Calculated properties

Calculations on an O atom (bonded to 1 In and 3 Zn; 3.15 Å from the defect) at an O vacancy holding one H (charge +1; as H on metal; the missing O was bonded to 3 In and 1 Zn; nearest metals Zn at 1.8 Å, In at 2.2 Å, In at 2.4 Å, In at 2.6 Å and In at 3.2 Å) in amorphous In-Ga-Zn oxide (In:Ga:Zn = 2:1:2) with HSE06 on r²SCAN geometries (remark: such values missed their lab check; a learned potential made the glass) yield a quadrupole coupling C_Q of ¹⁷O of 1.96 MHz.

Calculations on an O atom (bonded to 3 In and 1 Ga; 3.90 Å from the defect) at an O vacancy holding one H (charge +1; as H on metal; the missing O was bonded to 3 In; nearest metals In at 1.9 Å, In at 2.2 Å, In at 2.3 Å, Ga at 2.9 Å and Ga at 3.5 Å) in InGaZnO4 (amorphous, quench rate = 3 K/ps) with HSE06 on r²SCAN geometries (remark: such values missed their lab check; a learned potential made the glass) yield a quadrupole coupling C_Q of ¹⁷O of 2.29 MHz.

Calculations on an O atom (neighbours Ga at 1.84 Å (which has 4 O), In at 2.13 Å (6 O), In at 2.27 Å (6 O); 3.88 Å from the defect) at an O vacancy holding one H (charge +1; as H on metal; the missing O was bonded to 1 In, 1 Ga and 1 Zn; nearest metals Ga at 1.8 Å, Zn at 2.0 Å, In at 2.5 Å, Zn at 3.3 Å and In at 3.8 Å) in amorphous In-Ga-Zn oxide (In:Ga:Zn = 5:1:6) with HSE06 on r²SCAN geometries (remark: such values missed their lab check; a learned potential made the glass) yield a quadrupole coupling C_Q of ¹⁷O of 4.82 MHz and a field-gradient asymmetry η of 0.53.

Calculations on an O atom (bonded to 2 Ga and 1 Zn; 2.78 Å from the defect) at an O vacancy holding one H (charge +1; as H on metal; the missing O was bonded to 1 In and 2 Ga; nearest metals Ga at 1.8 Å, In at 2.1 Å, Ga at 2.8 Å, Ga at 3.2 Å and Ga at 3.2 Å) in amorphous In-Ga-Zn-O (In:Ga:Zn = 1:3:2) with HSE06 on r²SCAN geometries (remark: such values missed their lab check; a learned potential made the glass) yield a quadrupole coupling C_Q of ¹⁷O of 5.46 MHz.

With HSE06 on r²SCAN geometries, we obtain for an O atom (bonded to 3 Zn at 1.89 to 1.94 Å) in amorphous In-Ga-Zn oxide (In:Ga:Zn = 1:2:1) (defect-free, quenched sample 3) (remark: such values missed their lab check; a learned potential made the glass) a quadrupole coupling C_Q of ¹⁷O of 3.45 MHz.

Calculations on an O atom (bonded to 2 In and 2 Zn; to 1 In and 2 Zn without the defect; 3.98 Å from the defect) at interstitial H (charge +1; as a hydroxyl; nearest metals In at 2.5 Å, In at 2.6 Å, In at 2.7 Å, In at 2.7 Å and In at 3.0 Å) in amorphous In-Ga-Zn-O (In:Ga:Zn = 5:1:3) with LAK on r²SCAN geometries (remark: such values missed their lab check; a learned potential made the glass) yield a quadrupole coupling C_Q of ¹⁷O of -3.81 MHz.

With DFT-r2SCAN, we obtain for an O atom (bonded to 1 In and 3 Zn at 1.96 to 2.23 Å) (the higher in coupling of 2 such) in amorphous indium-zinc oxide (1:5 In:Zn) (defect-free, melt-quenched sample 2) (remark: such values missed their lab check; a learned potential made the glass) a quadrupole coupling C_Q of ¹⁷O of -2.96 MHz and a field-gradient asymmetry η of 0.80.

Calculations on an O atom (bonded to 2 Ga and 1 Zn at 1.85 to 1.99 Å) in amorphous In-Ga-Zn-O (In:Ga:Zn = 1:3:6) (defect-free, melt-quenched sample 3) with LAK on r²SCAN geometries (remark: such values missed their lab check; a learned potential made the glass) yield a quadrupole coupling C_Q of ¹⁷O of 5.15 MHz.

With LAK on r²SCAN geometries, we obtain for an O atom (bonded to 3 In and 1 Ga at 1.87 to 2.55 Å) in amorphous In-Ga-Zn-O (In:Ga:Zn = 2:2:1) (defect-free, melt-quenched sample 3) (remark: such values missed their lab check; a learned potential made the glass) a quadrupole coupling C_Q of ¹⁷O of 3.71 MHz.

Calculations on an O atom (bonded to 1 In, 1 Ga and 2 Zn; 2.56 Å from the defect) at an O vacancy holding one H (charge -1; as H on metal; the missing O was bonded to 2 In and 2 Zn; nearest metals In at 1.7 Å, Zn at 1.9 Å, Zn at 2.0 Å, Zn at 2.6 Å and Zn at 3.3 Å) in amorphous In-Ga-Zn oxide (In:Ga:Zn = 1:1:2) with HSE06 on r²SCAN geometries (remark: such values missed their lab check; a learned potential made the glass; it may ionize in a larger cell; metals trap two of the electrons, and in HSE06 such forms are almost never as stable as charge +1; includes a lasting rearrangement of the glass) yield a quadrupole coupling C_Q of ¹⁷O of 2.27 MHz.

With LAK on r²SCAN geometries, we obtain for an O atom (bonded to 3 In; 3.81 Å from the defect) at interstitial H (charge +1; as a hydroxyl; nearest metals In at 2.4 Å, In at 2.8 Å, In at 2.8 Å, In at 2.9 Å and Ga at 3.0 Å) in amorphous In-Ga-Zn oxide (In:Ga:Zn = 4:1:1) (remark: such values missed their lab check; a learned potential made the glass) a quadrupole coupling C_Q of ¹⁷O of 4.96 MHz.

Calculations on an O atom (bonded to 1 In, 1 Ga and 1 Zn; 3.82 Å from the defect) at an O vacancy (charge 0; the missing O was bonded to 1 In and 2 Zn; nearest metals In at 1.2 Å, Zn at 2.3 Å, Zn at 2.4 Å, In at 3.0 Å and Zn at 3.1 Å) in amorphous In-Ga-Zn-O (In:Ga:Zn = 2:1:3) with HSE06 on r²SCAN geometries (remark: such values missed their lab check; a learned potential made the glass; includes a lasting rearrangement of the glass) yield a quadrupole coupling C_Q of ¹⁷O of 5.09 MHz.

With HSE06 on r²SCAN geometries, we obtain for an O atom (bonded to 1 In, 1 Ga and 2 Zn; 3.81 Å from the defect) at interstitial H (charge -1; as a hydroxyl; nearest metals Zn at 2.3 Å, Zn at 2.5 Å, Zn at 2.7 Å, In at 2.7 Å and In at 2.8 Å) in amorphous In-Ga-Zn-O (In:Ga:Zn = 4:2:3) (remark: such values missed their lab check; a learned potential made the glass; it may ionize in a larger cell; metals trap two of the electrons, and in HSE06 such forms are almost never as stable as charge +1) a quadrupole coupling C_Q of ¹⁷O of -1.89 MHz.

Calculations on an O atom (bonded to 1 In and 3 Zn at 1.94 to 2.08 Å) in amorphous In-Ga-Zn-O (In:Ga:Zn = 3:1:2) (defect-free, melt-quenched sample 2) with DFT-r2SCAN (remark: such values missed their lab check; a learned potential made the glass) yield a quadrupole coupling C_Q of ¹⁷O of 2.98 MHz and a field-gradient asymmetry η of 0.89.

Calculations on an O atom (bonded to 1 Ga and 2 Zn; 2.84 Å from the defect) at an O vacancy holding one H (charge -1; as H on metal; the missing O was bonded to 3 Ga; nearest metals Ga at 1.8 Å, Ga at 1.9 Å, Ga at 2.3 Å, Zn at 3.1 Å and Zn at 3.2 Å) in amorphous Ga-Zn oxide (Ga:Zn = 1:1) with DFT-r2SCAN (remark: such values missed their lab check; a learned potential made the glass; metals trap two of the electrons, and in HSE06 such forms are almost never as stable as charge +1) yield a quadrupole coupling C_Q of ¹⁷O of 4.30 MHz and a field-gradient asymmetry η of 0.82.

Calculations on an O atom (bonded to 3 In and 1 Zn; 3.02 Å from the defect) at interstitial H (charge -1; as H on metal; nearest metals Zn at 1.5 Å, In at 2.2 Å, Zn at 2.5 Å, In at 2.6 Å and Zn at 2.8 Å) in amorphous indium-zinc oxide (1:2 In:Zn) with HSE06 on r²SCAN geometries (remark: such values missed their lab check; a learned potential made the glass; usually not the lowest form at this charge; includes a lasting rearrangement of the glass) yield a quadrupole coupling C_Q of ¹⁷O of -2.37 MHz.